Simulation summary

crystal & theory & Si-Ge distance to the leaving ligand in the reactant [Å] & total Wiberg-Mayer bond order to the leaving ligand & relaxed force constant of the bond that breaks [N/m] & Bader charge on the leaving ligand in the reactant [e] & electronic dissociation energy to unrelaxed fragments [kJ/mol] \\
\hline
gas-phase reaction SiMe3(GeH3) → SiMe3 + GeH3 & PBE0-D3(BJ) & 2.378 & 0.93 & 158 & -0.40 & 319 \\